Calculated properties

Formula, Symmetry, Case, Method, Remark, Highest-frequency Γ mode without LO–TO splitting [cm⁻¹], measured
Ba1 Mn2 Sn2, "I4/mmm, no. 139", [100]–[001] shear strain: +0.75%, r²SCAN, without LO-TO splitting, 189, -
Ag5 Sn1, "R32, no. 155", -, GGA-PBEsol, without LO-TO splitting, 168, -
In1 N1 Y3, "Pm-3m, no. 221", -, MACE-MPA-0 (machine-learned potential), without LO-TO splitting, 300, -
brookite TiO2, Pbca, +6.75% shear strain between [100] and [001], CHGNet 0.3.0 (machine-learned potential), without LO-TO splitting, 816, "unstrained TiO2 (rutile, P42/mnm): highest zone-centre phonon = 826 cm⁻¹ (B2g, highest Raman-active mode)"
δ-AuSn, "P63/mmc, no. 194", -, BLYP, without LO-TO splitting, 118, -
Al2 S4 Te1, "C2/m, no. 12", -, PET-MAD-S 1.6+D3(BJ) (machine-learned potential), without LO-TO splitting, 541, -
Pb2 Se1 Te2 Zn1, "I-4m2, no. 119", -, LDA, without LO-TO splitting, 174, -
Cd2 Cs4 Si1 Sn1, "Amm2, no. 38", -, HSE, without LO-TO splitting, 280, -
C54 TiGe2, Fddd, +1% biaxial strain in the (001) plane, HSE, without LO-TO splitting, 320, -
F4 Li1 Rh1, "Cmmm, no. 65", uniaxial strain ∥ [010]: +1.2%, Hartree-Fock+SOC, without LO-TO splitting, 609, -
Li2LaGaO4, I-42m, -, HSEsol, without LO-TO splitting, 646, -
Ga1 La1 Ni1 Pt1, "R3m, no. 160", -, HSE, without LO-TO splitting, 215, -
ordered LiCl0.75Br0.25, "Pm-3m, no. 221", +1.2% biaxial strain parallel to (001), HSE, without LO-TO splitting, 300, -
silver aluminum telluride, "P-4m2, no. 115", -, r²SCAN, without LO-TO splitting, 341, -
Li1 S8, "P-1, no. 2", pressurized to 6 GPa, optB88-vdW, without LO-TO splitting, 671, -
Au1 Cs1 Se2 Zn1, "Cmme, no. 67", -, MACE-MPA-0 (machine-learned potential), without LO-TO splitting, 216, -